- LaY₂ScO₆ (P3m1, no. 156): LDA (VWN) calculated band gap 3.41 eV